Calculated properties

| compound | space group | case | method | remark | result | observed |
|---|---|---|---|---|---|---|
| MgSSeZn | P-4m2 | - | r2SCAN0 | - | calculated Eg (direct) 4.246 eV | - |
| Mo7Ta | Im-3m | - | MACE-MPA-0 (machine-learned potential) | - | incompressibility 304 GPa | - |
| AlGa2P3 | I-4m2 | -0.75% biaxial strain in the (001) plane | PET-OMat-S (machine-learned potential) | - | lattice thermal conductivity at 300 K, averaged over x, y and z 42.86 W/(m·K); basal-plane (⊥ c) lattice thermal conductivity at T = 300 K 46.16 W/(m·K); directionally averaged lattice thermal conductivity at 300 K without isotope scattering 44.07 W/(m·K) | - |
| KN3 | R-3m | - | r2SCAN | - | a 4.172 Å; c lattice constant 16.23 Å; density 1.652 g/cm³; average nearest-neighbor distance ⟨dNN⟩ 1.595 Å; shortest K–neighbor distance in the first coordination shell 2.853 Å; d_max from K to its first coordination shell 2.853 Å | KN3 (I4/mcm): density 2.04 g/cm³ (293 K) |
| BaO3Ti | P21/m | - | PBEsol+DMFT | - | largest long-lived d-shell local moment in the paramagnetic state 0.034 μ_B; largest instantaneous d-electron local moment 1.208 μ_B | - |
| Ca2FeN2 | C2/m | - | HSE06 | not the ground state | largest local spin magnetic moment μ_spin 2.654 μ_B | - |
| S3Se2Sn4Sr | Immm | on the lattice of SrPb4Se2S3 | HSE06 | - | calculated band-gap energy 0.70 eV | - |
| As2In3LiTe2 | P-4m2 | - | PET-OMat-S (machine-learned potential) | - | incompressibility 33 GPa | - |
| As2W | C2/m | +1% uniaxial strain along [010] | MS2 | - | density of states N(E) averaged over approximately EF ± 0.2 eV 0.386 states/eV per atom | - |
| Na2O2Zn | I4/mmm | - | PBEsol | without LO-TO splitting | top zone-centre optical mode 754 cm⁻¹ | - |
| MgO2V | C2/m | - | r2SCAN | - | largest local spin magnetic moment μ_spin 2.278 μ_B | - |
| Ni6TaV | Cmmm | +2% uniaxial strain along [100] | MN15-L | - | density of states N(E) averaged over approximately EF ± 0.2 eV 0.491 states/eV per atom | - |